Q: What does LDA give for monoclinic NiP2 ((100) plane strained biaxially by +1.6%, remaining dimensions unchanged) (remark: without LO-TO splitting)?
A: The highest optical phonon frequency at Γ is 445 cm⁻¹.